First-principles data

Formula	Symmetry	System	Theory	Remark	Change in work of separation per Sb solute atom vs. the undoped crystal, without surface relaxation [eV]	Rigid-block cohesive strength estimated at the separation of maximum traction in PBEsol [GPa]	Relative change in maximum cleavage stress compared with the pristine crystal, estimated at the PBEsol peak-stress separation [%]
cobalt (Co)	P6₃/mmc, No. 194	decohesion at a (0001) layer of antimony atoms substituting for cobalt, Sb coverage 4.78 atoms nm⁻² or 1 per 4 primitive 1×1 cells, no net cell charge, cleavage through a 1.98 Å interlayer gap	r2SCAN+rVV10 on rescaled PBEsol geometries	not checked against measurements	-1.72	27.2	-26.1